Simulation summary

1. clean germanium (001) surface with a 2×1 reconstruction, reaction Si3H8(g) → SiH(SiH3)2* + H* (dissociative adsorption; SiH(SiH3)2 goes to the Sn atom and H to the Ge atom) at neighbouring atoms of two dimers in one row (bare Ge and bare Sn), 2.56 nm² surface cell: transition-state theory on rev-vdW-DF2//r2SCAN+rVV10 (remark: r2SCAN+rVV10 missed its lab check on barriers; a state with two lone dangling bonds may have a lower, spin-polarized form) log10 r (r in s⁻¹ per free site), from the gas phase at 1 Torr and 300 °C -0.2, log10 r (r in s⁻¹ per free site), from the gas phase at 1 Torr and 400 °C -0.1, log10 r (r in s⁻¹ per free site), from the gas phase at 1 Torr and 500 °C 0.0, log10 of the rate constant in s⁻¹ from the adsorbed state at 300 °C 7.3, log10 of the rate constant in s⁻¹ from the adsorbed state at 400 °C 8.1, log10 of the rate constant in s⁻¹ from the adsorbed state at 500 °C 8.7